BEEF-vdW on rev-vdW-DF2 geometries predicts that an ordered monolayer of the carboxylic acid C13H10O2 (R-COOH → RCOO* + H*, R = biphenyl-4-yl, H* on a surface anion) on bare monoclinic HfO2(001) substrate (remark: not checked against measurements; the surface may rebuild to a lower form; a small difference, which magnifies errors; at one density or more, includes a rearrangement of the surface) has an incremental reaction energy per added molecule (2.53 → 3.79 nm⁻², negative if exothermic) of -1.9 eV.
LAK on r²SCAN geometries predicts that an O atom (bonded to 1 Ga and 3 Zn at 1.86 to 2.16 Å) in amorphous In-Ga-Zn oxide (In:Ga:Zn = 2:1:3) (defect-free, quenched sample 6) (remark: such values missed their lab check; a learned potential made the glass; the sign means little, as η is near 1) has a C_Q(¹⁷O) of 3.48 MHz.
HSE06 hybrid DFT gives Si on Hf's site next to interstitial H in HfSiO4 (space group I41/amd) (charge +2, spin 1/2, about C1 symmetry, nucleus: Hf with 8 O at 2.05 to 2.56 Å, 2.15 Å from the atom with the most spin) (remark: the isotropic part lacks core polarization) a hafnium-177 hyperfine interaction tensor eigenvalue closest to zero of -15.1 MHz, a ¹⁷⁷Hf principal hyperfine coupling constant (middle by magnitude) of -16.4 MHz and a principal component of A(¹⁷⁷Hf) with the largest absolute value of -17.3 MHz.
RPBE//rev-vdW-DF2 gives the reaction IrCp(CO)2* → Ir(CO)2* + (Cp)* on Ir(111) (remark: an adsorbate's ring lies on the surface, and has nearly left its metal) an ETS − EIS, with the adsorbed reactant as initial state of 0.43 eV.